According to r²SCAN, the (111) Co6NiPt surface (space group #225) has an E_surf of 2.1 J/m².